Relaxed structures from a DFT study of CH2CHCHN(CH2)CH2 adsorbed on Si-terminated NiSi2(111) precovered with 7.8 O per nm²

They can include metastable forms and reference structures, such as a clean host or a free molecule. Learned potentials proposed many of the starting structures, and made any amorphous part.

A slab (C5H8NNi36O9Si72), relaxed in rev-vdW-DF2 with the first 54 atoms held:
131
Lattice="11.5344 0 0 -5.7672 9.9891 0 0 0 27.5" pbc="T T F"
Si 0 2.22 6
Si 3.845 2.22 6
Si 7.69 2.22 6
Si -1.922 5.55 6
Si 1.922 5.55 6
Si 5.767 5.55 6
Si -3.845 8.879 6
Si 0 8.879 6
Si 3.845 8.879 6
Ni 1.922 1.11 6.785
Ni 5.767 1.11 6.785
Ni 9.612 1.11 6.785
Ni 0 4.44 6.785
Ni 3.845 4.44 6.785
Ni 7.69 4.44 6.785
Ni -1.922 7.769 6.785
Ni 1.922 7.769 6.785
Ni 5.767 7.769 6.785
Si 0 0 7.57
Si 3.845 0 7.57
Si 7.69 0 7.57
Si -1.922 3.33 7.57
Si 1.922 3.33 7.57
Si 5.767 3.33 7.57
Si -3.845 6.659 7.57
Si 0 6.659 7.57
Si 3.845 6.659 7.57
Si 1.922 1.11 9.139
Si 5.767 1.11 9.139
Si 9.612 1.11 9.139
Si 0 4.44 9.139
Si 3.845 4.44 9.139
Si 7.69 4.44 9.139
Si -1.922 7.769 9.139
Si 1.922 7.769 9.139
Si 5.767 7.769 9.139
Ni 0 0 9.924
Ni 3.845 0 9.924
Ni 7.69 0 9.924
Ni -1.922 3.33 9.924
Ni 1.922 3.33 9.924
Ni 5.767 3.33 9.924
Ni -3.845 6.659 9.924
Ni 0 6.659 9.924
Ni 3.845 6.659 9.924
Si 0 2.22 10.709
Si 3.845 2.22 10.709
Si 7.69 2.22 10.709
Si -1.922 5.55 10.709
Si 1.922 5.55 10.709
Si 5.767 5.55 10.709
Si -3.845 8.879 10.709
Si 0 8.879 10.709
Si 3.845 8.879 10.709
Si 3.826 0.009 12.325
Si 7.719 0.002 12.265
Si 1.962 3.325 12.287
Si 5.777 3.312 12.291
Si 9.586 3.317 12.297
Si -3.815 6.625 12.297
Si 0.024 6.641 12.299
Si 3.901 6.604 12.268
Si -5.732 9.974 12.257
Ni 3.921 8.816 12.932
Ni 0.029 2.241 12.959
Ni 5.834 5.521 13.025
Ni 3.853 2.219 13.114
Ni 7.649 2.198 13.073
Ni -1.873 5.501 13.079
Ni 1.955 5.518 13.068
Ni -3.904 8.843 13.11
Ni 0.033 8.92 13.061
Si 9.658 1.097 13.68
Si -1.905 7.773 13.652
Si 1.957 7.771 13.692
Si 1.868 1.107 13.879
Si 3.954 4.472 13.889
Si 5.76 1.121 14.045
Si 0.042 4.362 13.954
Si 7.705 4.402 14.066
Si 5.755 7.603 14.236
Si 3.752 8.831 15.196
Si -0.005 2.177 15.398
Si 3.825 2.291 15.493
Si -1.772 5.518 15.476
Si 1.939 5.452 15.477
Si 0.027 8.969 15.53
Si 7.698 1.961 15.551
Ni 5.986 5.618 15.557
Si -3.974 8.834 15.565
Ni -1.954 7.769 15.847
Ni 9.661 0.912 15.873
Ni 1.95 7.662 15.914
Ni 2.002 1.143 16.128
Ni 3.854 4.505 16.147
Ni 8.191 4.107 16.328
Ni 0.059 4.423 16.262
Ni 5.609 1.152 16.502
Si 4.325 6.902 16.575
Si 5.99 3.621 16.747
Si 7.755 6.467 16.659
Si 0.043 6.765 16.761
O -4.874 9.498 16.926
Si -2.002 9.815 16.925
Si 5.038 9.64 17.39
Si 2.304 3.038 17.453
O 4.705 8.026 17.816
O 1.019 3.9 17.89
Si 9.277 1.638 17.997
O 9.118 3.24 17.991
O 5.747 3.648 18.428
Si 6.526 0.302 18.49
Si 4.898 2.232 18.532
O 10.621 0.752 18.628
C -3.68 6.912 18.57
O 3.306 2.569 18.742
C 0.068 7.194 18.742
O 8.044 0.836 18.771
C -2.377 9.066 18.756
C -1.329 6.859 18.934
H 7.002 7.538 18.86
N -2.415 7.609 18.864
H -1.537 5.781 18.979
H 1.878 8.256 19.008
H -3.369 9.456 19.022
H 7.82 5.971 19.14
H 0.653 6.327 19.092
C 0.804 8.485 19.133
H -1.653 9.454 19.478
O 5.532 1.164 19.596
H 0.666 8.641 20.223

A slab (C5H8NNi36O9Si72), relaxed in rev-vdW-DF2 with the first 54 atoms held:
131
Lattice="11.5344 0 0 -5.7672 9.9891 0 0 0 27.5" pbc="T T F"
Si 0 2.22 6
Si 3.845 2.22 6
Si 7.69 2.22 6
Si -1.922 5.55 6
Si 1.922 5.55 6
Si 5.767 5.55 6
Si -3.845 8.879 6
Si 0 8.879 6
Si 3.845 8.879 6
Ni 1.922 1.11 6.785
Ni 5.767 1.11 6.785
Ni 9.612 1.11 6.785
Ni 0 4.44 6.785
Ni 3.845 4.44 6.785
Ni 7.69 4.44 6.785
Ni -1.922 7.769 6.785
Ni 1.922 7.769 6.785
Ni 5.767 7.769 6.785
Si 0 0 7.57
Si 3.845 0 7.57
Si 7.69 0 7.57
Si -1.922 3.33 7.57
Si 1.922 3.33 7.57
Si 5.767 3.33 7.57
Si -3.845 6.659 7.57
Si 0 6.659 7.57
Si 3.845 6.659 7.57
Si 1.922 1.11 9.139
Si 5.767 1.11 9.139
Si 9.612 1.11 9.139
Si 0 4.44 9.139
Si 3.845 4.44 9.139
Si 7.69 4.44 9.139
Si -1.922 7.769 9.139
Si 1.922 7.769 9.139
Si 5.767 7.769 9.139
Ni 0 0 9.924
Ni 3.845 0 9.924
Ni 7.69 0 9.924
Ni -1.922 3.33 9.924
Ni 1.922 3.33 9.924
Ni 5.767 3.33 9.924
Ni -3.845 6.659 9.924
Ni 0 6.659 9.924
Ni 3.845 6.659 9.924
Si 0 2.22 10.709
Si 3.845 2.22 10.709
Si 7.69 2.22 10.709
Si -1.922 5.55 10.709
Si 1.922 5.55 10.709
Si 5.767 5.55 10.709
Si -3.845 8.879 10.709
Si 0 8.879 10.709
Si 3.845 8.879 10.709
Si 7.69 0.027 12.283
Si 1.947 3.306 12.26
Si 5.804 3.329 12.288
Si 9.584 3.327 12.304
Si -3.808 6.629 12.326
Si 0.008 6.645 12.281
Si 3.889 6.625 12.252
Si -5.734 9.973 12.278
Si -1.954 9.982 12.325
Ni 3.863 8.846 12.933
Ni 0.023 2.237 12.978
Ni 1.923 5.531 12.989
Ni 0.003 8.914 13.049
Ni 3.863 2.205 13.055
Ni 7.646 2.222 13.103
Ni -1.852 5.493 13.106
Ni 5.828 5.539 13.08
Ni -3.903 8.861 13.192
Si 9.642 1.111 13.697
Si 3.881 4.435 13.669
Si -1.9 7.751 13.708
Si 1.93 7.768 13.719
Si 1.922 1.135 13.872
Si 5.752 1.122 14.048
Si 0.101 4.365 13.961
Si 5.671 7.717 13.982
Si 7.747 4.425 14.185
Si 3.778 8.909 15.241
Si 2.184 5.467 15.33
Si 0.141 2.2 15.424
Si 3.882 2.226 15.522
Si -1.607 5.48 15.537
Si 0.108 8.879 15.505
Si 7.709 1.984 15.579
Si -4.122 8.281 15.641
Ni 6.004 6.142 15.684
Ni 9.747 1.017 15.892
Ni 4.194 4.48 15.86
Ni 2.076 7.642 15.938
Ni -1.9 7.712 15.911
Ni 2.087 0.965 16.073
Ni 0.33 4.463 16.259
Ni 5.728 0.994 16.415
Ni 8.496 4.01 16.479
Si 6.237 3.936 16.731
Si 0.18 6.777 16.818
O -4.797 9.391 16.807
Si -3.605 6.251 16.9
Si -1.907 9.743 16.955
Si 4.138 6.827 17.053
Si 5.143 9.65 17.368
O 1.412 4.113 17.843
Si 3.002 4.286 17.818
O 4.725 8.145 17.953
Si 9.475 1.672 18.051
Si 5.202 2.45 18.227
O 9.368 3.266 18.175
O 3.563 5.807 18.288
Si 6.682 0.361 18.437
O 10.845 0.787 18.593
O 8.232 0.818 18.738
O 3.766 3.103 18.727
C -3.512 6.91 18.748
C 0.218 7.274 18.804
C -2.248 9.098 18.828
C -1.16 6.907 19.023
N -2.258 7.645 18.994
H 7.16 7.558 18.951
H -1.349 5.826 19.081
H 0.843 6.428 19.14
H -3.24 9.48 19.105
H 1.981 8.375 19.185
C 0.899 8.591 19.208
O 5.773 1.447 19.411
H 7.981 6.043 19.424
H -1.514 9.537 19.514
H 0.667 8.779 20.276

A slab (Ni36O9Si72), relaxed in rev-vdW-DF2 with the first 54 atoms held:
117
Lattice="11.5344 0 0 -5.7672 9.9891 0 0 0 27.5" pbc="T T F"
Si 0 2.22 6
Si 3.845 2.22 6
Si 7.69 2.22 6
Si -1.922 5.55 6
Si 1.922 5.55 6
Si 5.767 5.55 6
Si -3.845 8.879 6
Si 0 8.879 6
Si 3.845 8.879 6
Ni 1.922 1.11 6.785
Ni 5.767 1.11 6.785
Ni 9.612 1.11 6.785
Ni 0 4.44 6.785
Ni 3.845 4.44 6.785
Ni 7.69 4.44 6.785
Ni -1.922 7.769 6.785
Ni 1.922 7.769 6.785
Ni 5.767 7.769 6.785
Si 0 0 7.57
Si 3.845 0 7.57
Si 7.69 0 7.57
Si -1.922 3.33 7.57
Si 1.922 3.33 7.57
Si 5.767 3.33 7.57
Si -3.845 6.659 7.57
Si 0 6.659 7.57
Si 3.845 6.659 7.57
Si 1.922 1.11 9.139
Si 5.767 1.11 9.139
Si 9.612 1.11 9.139
Si 0 4.44 9.139
Si 3.845 4.44 9.139
Si 7.69 4.44 9.139
Si -1.922 7.769 9.139
Si 1.922 7.769 9.139
Si 5.767 7.769 9.139
Ni 0 0 9.924
Ni 3.845 0 9.924
Ni 7.69 0 9.924
Ni -1.922 3.33 9.924
Ni 1.922 3.33 9.924
Ni 5.767 3.33 9.924
Ni -3.845 6.659 9.924
Ni 0 6.659 9.924
Ni 3.845 6.659 9.924
Si 0 2.22 10.709
Si 3.845 2.22 10.709
Si 7.69 2.22 10.709
Si -1.922 5.55 10.709
Si 1.922 5.55 10.709
Si 5.767 5.55 10.709
Si -3.845 8.879 10.709
Si 0 8.879 10.709
Si 3.845 8.879 10.709
Si -1.871 3.336 12.287
Si 1.964 3.301 12.3
Si 5.803 3.348 12.274
Si 3.863 6.648 12.328
Si -0.037 6.654 12.286
Si 7.672 6.676 12.335
Si -5.72 9.963 12.325
Si -1.913 9.977 12.279
Si 1.957 9.974 12.279
Ni 3.914 2.212 12.989
Ni 7.747 2.228 12.988
Ni 1.876 5.54 13.031
Ni -3.809 8.899 13.039
Ni 0.012 8.857 13.004
Ni 3.876 8.875 13.009
Ni 0.065 2.194 13.06
Ni 5.748 5.534 13.07
Ni -1.935 5.555 13.067
Si 5.844 1.093 13.775
Si 1.946 7.773 13.801
Si 9.66 1.11 13.877
Si -0.048 4.386 13.901
Si 3.819 4.445 13.9
Si 7.65 4.435 13.922
Si 1.99 1.075 14.013
Si -1.968 7.826 14.034
Si 5.831 7.78 13.989
Si 4.021 2.239 15.297
Si 7.744 2.268 15.363
Si -2.085 5.625 15.439
Si 1.661 5.59 15.397
Si 0.019 8.903 15.4
Si 3.826 8.954 15.416
Si 0.048 2.167 15.51
Ni 5.837 1.113 16.021
Ni 1.919 7.823 16.042
Ni 9.564 1.141 16.139
Ni 3.289 4.249 16.138
Ni -0.326 4.398 16.142
Si 5.33 5.394 16.102
Ni 7.453 4.572 16.16
Ni 5.591 7.683 16.246
Ni 2.174 1.439 16.33
Ni -1.809 7.733 16.35
Si -3.901 6.892 16.731
Si 3.895 0.005 16.832
Si -4.963 9.676 16.871
Si 0.131 6.65 17.041
Si 6.192 2.901 17.438
O -1.672 4.035 17.545
Si 3.674 7.659 17.676
Si 9.13 2.643 17.922
Si 3.304 2.843 17.969
Si 2.364 5.15 18.166
Si 10.14 0.41 18.277
O 0.811 5.748 18.295
O 0.237 0.102 18.378
O 7.543 2.865 18.397
O 4.898 2.888 18.487
O 3.361 6.365 18.67
O 3.648 8.975 18.698
O 2.476 3.773 19.091
O 9.761 1.73 19.186
